Calculated properties

Calculations on the gas-phase reaction SiH2Br2 + HF → SiH2FBr + HBr with ωB97M(2)//PBE0-D3(BJ) yield a reaction enthalpy at 298 K of -45.3 kJ/mol.
Calculations on the etch step (*O)Si(CH3)3 + COF2(g) → (*O)SiF(CH3)2 + CH3(COF)(g) (COF2 replacing CH3) on tetragonal α-cristobalite SiO2(101) slab covered by 2.4 OSi(CH3)3 and 2.4 OH per nm² (simulation cell with a 1.63 nm² cross-section parallel to the surface) with HSE06-D3(BJ)//r2SCAN+rVV10 (remark: not checked against measurements; a better way to the gas may need less) yield a desorption energy of the gaseous product of 0.60 eV.
With ωB97M-V/SMD//B3LYP-D4, we obtain for the aqueous-phase reaction between H2O and Si(OH)3(OAl(OH)2(H2O)) producing Si(OH)4 and Al(OH)3(H2O) (1 molar in pure water, molecules treated as undissociated, explicit solvent omitted) (remark: checked against only a few measurements) a Gibbs energy of reaction at 25 °C of 16.0 kJ/mol and an electronic energy of reaction of 41.8 kJ/mol.
Calculations on SiICH3 adsorbed on Si-terminated tetragonal WSi2(112) with optB88-vdW//rev-vdW-DF2 (remark: the same calculation in rev-vdW-DF2 missed its lab check) yield a formation energy (against CH4(g), SiH4(g), HI(g) and H2(g)) of -1.49 eV.
With transition-state theory on HSE06-D3(BJ)//r2SCAN+rVV10, we obtain for the reaction C2H5S2* + H* → ethanedithiol at a full inhibitor layer of 1,2-ethanedithiol (bound by ethanedithiol + OH* → C2H5S2* + H2O; 2.7 per nm²) on amorphous Al2O3 with 7.2 OH per nm² (1.11 nm² cell) (remark: r2SCAN+rVV10 missed its lab check on layers' densities and losses; one patch of a glass that a learned potential made; the loss may only thin the layer; the reference surface relaxed to a lower form; the slab has a lower form) a log10 of the net rate per site in s⁻¹, ignoring competing reactions (150 °C) of 4.0, a log10 of the net rate per site in s⁻¹, ignoring competing reactions (250 °C) of 6.6, a log10 of the net rate per site in s⁻¹, ignoring competing reactions (350 °C) of 8.3 and a log10 of the net rate per site in s⁻¹, ignoring competing reactions (450 °C) of 9.6.
With ωB97X-D3(BJ), we obtain for gaseous RuH(CO)4⁺ (singlet, cation of: tetracarbonylhydridoruthenium) a Ru-H distance of 1.532 Å, a Ru-C distance (center to ligand) of 1.987 Å, a smallest C-Ru-C angle of 90 degrees, a largest C-Ru-C angle of 173 degrees and a C-Ru-H angle of 86 degrees.
Calculations on CoCp2 adsorbed on bare cubic TaN(100), distorted (non-dissociative adsorption, θ = 0.65 nm⁻²) with vdW-DF2 (remark: partly dissociated, with a bond stretched by over 18%; the thin slab distorts; the surface is metastable, as it has a lower form) yield a shortest bond from adsorbate Co to surface Ta of 2.46 Å.
With HISS, we obtain for O interstitial in amorphous In-Ga-Zn-O (In:Ga:Zn = 3:1:1) (at a site where it rests at charge 0 as a peroxide ion, with O bonded to Zn at 2.01 Å, Zn at 2.01 Å, Zn at 2.09 Å, and O bonded to Zn at 1.95 Å, In at 2.42 Å, Zn at 2.46 Å) (remark: a learned potential made the glass; not checked against measurements, and a related check on crystals missed; a single hole may be bound too weakly; one site in one model) an effective correlation energy U of -1.22 eV.